MnCo2Ni (space group Pmm2), (110) surface, 6.1 Å film by DFT (PBE) => electronic density of states near the Fermi level (within about 0.2 eV) 1.249 states/eV per atom, spin polarization near E_F -53.94 %, max. atomic spin moment m_s 3.507 Bohr magnetons
Pb2SeSO6, nanosheet by DFT (PBEsol) => calculated bandgap 3.59 eV